| Compound | Space group | Theory | Result |
|---|---|---|---|
| MnFeSe2 | #115 | HSE06 | calculated min. direct gap 2.91 eV |
| K2CuP | #63 | HSE06 | calculated min. direct gap 1.99 eV |
| CsYW2O8 | #164 | HSE06 | calculated min. direct gap 6.37 eV; ρ_calc 4.48 g/cc; signed distance to the hull of all other phases (positive above) -23 meV/atom |
| Na2Be2O3 | #199 | HSE06 | calculated min. direct gap 4.85 eV; ρ_calc 2.19 g/cc; signed distance to the hull of all other phases (positive above) 66 meV/atom |